Computed values

Task: estimate the rVV10 result for carbon dioxide in Pnma, orthorhombic (Pna2_1 starting structure).
Answer: E$_{f}$ -1.44 eV/atom